Computed values

When MoIrPt2 (space group Pmm2) is calculated with r2SCAN meta-GGA, the colour CIELAB (L*) is 86, the colour CIELAB (a*) is 0.00, the colour CIELAB (b*) is -1 and the colour CIELAB (C*) is 2. We ran r2SCAN meta-GGA on orthorhombic Zn2Ca3Ge3 (space group Cmcm) and found that its permittivity at 633 nm (ε1) is 16 and its permittivity at 633 nm (ε2) is 27. When triclinic C14H14N2NiO5S2 (space group P-1) is calculated with r2SCAN+rVV10, the mean Bader charge (N) is -1.32 e, the mean Bader charge (H) is 0.17 e, the mean Bader charge (Ni) is 1.30 e, the mean Bader charge (C) is 0.35 e, the mean Bader charge (O) is -1.25 e and the mean Bader charge (S) is 0.18 e. When monoclinic Zn2CaF6 (space group C2/m) is calculated with HSE06 hybrid DFT, the computed band gap is 6.89 eV. We ran HSE06 hybrid DFT on tetragonal CuRb2Cl4 (space group P4/mmm) and found that its sizes of the largest moments within atomic spheres (Cu) is 0.62 μB. When monoclinic PdTlBr3 (space group C2/c) is calculated with r2SCAN+rVV10, the electrons per atom (filled shells, Tl 6s) is 2.0, the band centre from the valence band top (filled shells, Tl 6s) is -3.98 eV, the electrons per atom (filled shells, Tl 6p) is 0.8, the electrons per atom (filled shells, Pd 4d) is 8.9, the band centre from the valence band top (filled shells, Pd 4d) is -2.01 eV and the electrons per atom (filled shells, Br 4p) is 5.3. We ran r2SCAN meta-GGA on the 121Sb Mössbauer parameters of monoclinic Sn2Pd8Sb (space group C2/m) and found that its isomer shift against InSb (Sb) is 1.60 mm/s, its quadrupole coupling (Sb) is 4.16 mm/s, its field gradient Vzz (Sb) is -9.48 ×10²¹ V/m² and its field gradient's asymmetry (Sb) is 0.29. When tetragonal HfBa4As4 (space group P4_2/nmc) is calculated with r2SCAN+rVV10, the volume is 35.0 Å³/atom.